DFT results

Crystal & Space group & Theory & Formation energy per atom [eV atom⁻¹] \\
\hline
hexagonal AsBGaN & P-6m2 & PBE+D3(BJ) & 0.2 \\